Calculations on substitutional B on the Si sublattice with added H, close to the interface of SiO2 on Si(001) (model 3) (in the silicon, 7.7 Å away from interface 1) with HSE (remark: one site in one model; not checked against measurements) yield a binding energy (positive = bound) relative to interstitial H located 8.3 Å into the Si, with the Fermi level at the Si valence band maximum of 0.91 eV, an energy required to move the bound H to an interstitial site 8.3 Å into the Si when the Fermi level lies at mid-gap of Si of 0.91 eV and an energy released on capture of an interstitial H atom from 8.3 Å inside the Si (EC − EF = 0 in Si) of 0.17 eV.